Density, by material and method

Yb2RuH6 (Fm-3m): calculated: r²SCAN 8.32 g/cm³; r²SCAN+rVV10 8.46 g/cm³ | experiment: 7.68 g/cm³ (H6RuSr2 type)
jadeite (NaAlSi2O6): calculated: PBEsol 3.302 g/cm³; r²SCAN 3.34 g/cm³; PBE 3.216 g/cm³ | experiment: 3.3 g/cm³ (jadeite, specific gravity); 3.4 g/cm³ (jadeite); 3.34 g/cm³ (jadeite, specific gravity)
ferroelectric SrBi2Nb2O9: calculated: r²SCAN+rVV10 7.29 g/cm³; HSE06 7.09 g/cm³; r²SCAN 7.13 g/cm³ | experiment: 7.293 g/cm³ (orthorhombic Aurivillius, ceramic, X-ray density, XRD Rietveld refinement)
NbS2 (P63/mmc): calculated: PBE+D3(BJ) 4.801 g/cm³; PBE 3.96 g/cm³ | experiment: 4.41 g/cm³ (hexagonal)
anti-CdCl2-type Cs2O: calculated: vdW-DF3-opt2 4.83 g/cm³; r²SCAN 4.543 g/cm³; PBEsol 4.613 g/cm³ | experiment: 4.68 g/cm³; 4.65 g/cm³ (hexagonal, 298 K); 4.6 g/cm³ (anti-CdCl2 type, powder, directly observed, not X-ray density)
Nb2CAs MAX phase: calculated: PBE 7.84 g/cm³; PBEsol 8.07 g/cm³; r²SCAN 7.88 g/cm³ | experiment: 8.025 g/cm³ (theoretical density from lattice parameters); 8.05 g/cm³
HoB4 (P4/mbm): calculated: PBE 6.88 g/cm³; r²SCAN 6.92 g/cm³ | experiment: 6.84 g/cm³; 6.79 g/cm³ (X-ray); 6.925 g/cm³ (X-ray density)
Pb2TeO5 (C2/c): calculated: r²SCAN 8.7 g/cm³; PBE 8.32 g/cm³; HSE06 8.63 g/cm³ | experiment: 8.806 g/cm³ (ottoite, calculated from X-ray cell)